{"compound": "rubidium iron fluoride RbFeF6", "space_group": "R-3m", "system": "FM configuration", "method": "EV93", "net moment [μB per atom]": 0.4}